Computed values

With SevenNet-l3i5 (machine-learned potential), we obtain for BaIn2SnO6 in R3 (remark: without LO-TO splitting) a highest optical phonon frequency at Γ of 615 1/cm.
With DFT (PBEsol), we obtain for orthorhombic AuBiOSe in Cmme, #67 (remark: without LO-TO splitting) a highest optical phonon frequency at Γ of 392 1/cm.
Calculations on GaAlNP in P3m1 (-2.25% uniaxial strain along [11-20], other dimensions held) with DFT (PBEsol) (remark: without LO-TO splitting) yield a highest optical phonon frequency at Γ of 713 1/cm.
With rVV10, we obtain for Hf2WS3Se3 in P3m1 (remark: without LO-TO splitting) a highest optical phonon frequency at Γ of 328 1/cm.
With HSE06 hybrid DFT, we obtain for orthorhombic FeNbTi in Imma, #74 (remark: without LO-TO splitting) a highest optical phonon frequency at Γ of 357 1/cm.
With r2SCAN meta-GGA, we obtain for orthorhombic Cs$_2$TeS$_2$ in Cmc2$_1$, #36 (remark: without LO-TO splitting) a highest optical phonon frequency at Γ of 345 1/cm.
Calculations on Nb2AuC in R-3m (+1% biaxial strain in the (10-10) plane) with MACE-MPA-0 (machine-learned potential) (remark: without LO-TO splitting) yield a highest optical phonon frequency at Γ of 455 1/cm.
With HSE06 hybrid DFT, we obtain for ZrTa2C in Cmmm (+2% biaxial strain in the (001) plane, other dimensions held) (remark: without LO-TO splitting) a highest optical phonon frequency at Γ of 745 1/cm.
With r2SCAN meta-GGA, we obtain for rhombohedral ordered Cs$_{0.5}$K$_{0.5}$H in R3m, #160 (at the lattice parameters of RbKH$_2$) (remark: without LO-TO splitting) a highest optical phonon frequency at Γ of 818 1/cm.
With PET-OMAD-S (machine-learned potential), we obtain for MgCdTe2 in P4/mmm (remark: without LO-TO splitting) a highest optical phonon frequency at Γ of 163 1/cm.
With MACE-MPA-0 (machine-learned potential), we obtain for hexagonal GaTa$_4$C$_2$P in P-6m2, #187 (remark: without LO-TO splitting) a highest optical phonon frequency at Γ of 531 1/cm.
Calculations on orthorhombic V$_2$NbSi$_6$ in C222, #21 with r2SCAN meta-GGA (remark: without LO-TO splitting) yield a highest optical phonon frequency at Γ of 436 1/cm.
Calculations on InSbO3 in R3m with DFT (PBEsol) (remark: without LO-TO splitting) yield a highest optical phonon frequency at Γ of 672 1/cm.
With r²SCAN+rVV10, we obtain for Tl₂MgCaI₆ in Pm (remark: without LO-TO splitting) a highest optical phonon frequency at Γ of 216 1/cm.
With DFT (PBEsol), we obtain for rhombohedral GaAl$_3$S$_3$Se$_3$ in R3, #146 (remark: without LO-TO splitting) a highest optical phonon frequency at Γ of 365 1/cm.
With r2SCAN meta-GGA, we obtain for 2H-CuScO$_2$ in P6$_3$/mmc, #194 (-1% [0001] uniaxial strain) (remark: without LO-TO splitting) a highest optical phonon frequency at Γ of 761 1/cm.